Computed values

r2SCAN+rVV10 run on Fm-3m Au(111) on I4/mcm Ta2Si(101), coincidence cell 3 finished: work of separation = 3.25 J/m², shortest distance across = 2.42 Å, contact potential = 1.26 eV